Task: estimate the PBE+D3(BJ) result for a substitutional phosphorus impurity at the sulfur site (next to 3 Ta) in TaWS2Se2 in P3m1 (with 12.5% phosphorus).
Answer: a-axis lattice constant 3.291 Å, cell length c 12.33 Å, mean dopant–neighbour distance over the 3 closest atoms 2.442 Å and lattice volume change on a per-atom basis 0.038 %